Calculated properties

1. Nb2ZrN (P4/nmm): HSE06 density of states within about 0.4 eV of the Fermi level 0.549 states/eV per atom
2. InIr4Sc5 (P4/mmm): PBEsol volume 17.5 Å³ per atom